First-principles data

At the DFT-r2SCAN level, the Co3 Mn1(11-20) surface (P-6m2) (thickness t = 3.7 Å) shows a DOS near EF (about ±0.2 eV) of 0.719 states/eV per atom, a spin polarization near EF of -57.57 % and a max. atomic spin moment ms of 4.125 μ_B.
At the DFT-PBEsol level, Fe1 Pd3 Ti4 (P4/mmm) shows a B0 of 180 GPa.